- monoclinic HfO2 in P21/c, point defect Nb_Hf, spin-polarized, total moment 1 μB at charge state 0 and 2 μB at charge state -1: r2SCAN + one-dimensional multiphonon theory with HSE06 coupling (remark: from an extrapolated curve; such values missed their lab check badly, and real capture can be far faster) direct multiphonon-emission cross section for conduction-band electron capture at 300 K, q = 0 2.6e-15 cm²
- MgO (100) surface, no adsorbates, reaction Mg* + TiF4(g) → [1 Ti in Mg's place, with 2 F adsorbed]* + MgF2(g) at a top Mg atom (originally bonded to 5 O), cell area 1.41 nm²: RPBE//r2SCAN+rVV10 (remark: not checked against measurements) reaction energy for the conversion step 1.35 eV
- alpha-Ga2O3 in R-3c, point defect Fe_Ga, charge state 0, 5 unpaired spins, defect concentration 1e20 cm⁻³, isotropic average: HSE06 (partly with r2SCAN force constants) + T-matrix and Boltzmann transport (remark: the same calculation in r2SCAN missed its lab check; leaves out scattering by the defect's spin or reorientation) decrease in the lattice contribution to the thermal conductivity at 300 K 0.49 %, defect-induced thermal resistivity at 300 K 0.34 m K/kW
- gas-phase dissociative electron attachment e⁻ + HfI(NMe2)3 → HfI(NMe2)2 + NMe2⁻: PBE0-D3(BJ)//ωB97X-D3(BJ) (remark: not checked against measurements) 0 K thermochemical threshold energy 3.73 eV
- C2_ads on molybdenum (110): RPBE//rev-vdW-DF2 (remark: the same calculation in rev-vdW-DF2 missed its lab check) energy of formation from CH4(g) and H2(g) 2.20 eV
- electron-induced dipolar dissociation of gaseous B(NCO)3 into B(NCO)2⁺ and NCO⁻: B2GP-PLYP-D3(BJ)//ωB97X-D3(BJ) (remark: not checked against measurements) 0 K thermochemical threshold energy 8.70 eV
- oxygen vacancy in amorphous In–Ga–O (In:Ga = 1:1), 180-atom supercell, sample 1: DD-PBE0 + transition-state theory with r2SCAN prefactors (remark: a learned potential made the glass; not checked against measurements) log10 of the defect diffusion coefficient in cm²/s at 100 °C, with the Fermi level at the CBM and trapping at charge 0 -23.1, log10 of the defect diffusion coefficient in cm²/s at 200 °C, with the Fermi level at the CBM and trapping at charge 0 -18.5, log10 of the defect diffusion coefficient in cm²/s at 300 °C, with the Fermi level at the CBM and trapping at charge 0 -15.5, log10 of the defect diffusion coefficient in cm²/s at 400 °C, with the Fermi level at the CBM and trapping at charge 0 -13.5
- gas-phase ion-pair formation e⁻ + SiCl3(acac) → SiCl3⁺ + acac⁻ + e⁻, acac: acetylacetonato: ωB97M-V//ωB97X-D3(BJ) (remark: not checked against measurements) 0 K thermochemical threshold energy 9.26 eV